Calculated properties

amorphous HfO₂ with a surface OH density of 6.7 nm⁻², surface O atom (bonded to H and Hf, and to Ge of the adsorbate; 0.1 Å below the adsorbate-free surface's top heavy atom; one of 2 alike) beside intact adsorbed GeCl4, adsorbate coverage of 0.84 per nm² by r²SCAN on r²SCAN+rVV10 geometries (remark: one small patch, and a learned potential made the glass; at best metastable, as a reacted form is lower) → initial-state Bader charge of O (no core hole) -1.32 e, O Bader charge (core-hole state, incl. hole charge) -0.83 e, initial-state O 1s CLS range over like atoms (max − min) 0.11 eV
gallium zinc oxide (amorphous, 1 Ga per 5 Zn), O atom (bonded to 4 Zn at 1.93 to 2.04 Å), quenched structure 7, no defects by r2SCAN meta-GGA (remark: such values missed their lab check; a learned potential made the glass) → ¹⁷O NMR quadrupolar coupling parameter C_Q 2.47 MHz, asymmetry parameter η of the electric field gradient tensor 0.77